Computed values

r²SCAN run on ordered Mg0.125Zn0.875Se (space group F-43m, #216), Ba on the Zn site, ordered-alloy cell, site 4b, Se coordination number 4, mean interatomic distance to these Se atoms 2.47 Å finished: distance from the Ba atom to its nearest neighbour, Se (charge +1) = 2.93 Å, displacement of the Ba atom from the lattice site (charge +1) = 0.83 Å, distance from the Ba atom to its nearest neighbour, Se (charge 0) = 2.96 Å, displacement of the Ba atom from the lattice site (charge 0) = 0.75 Å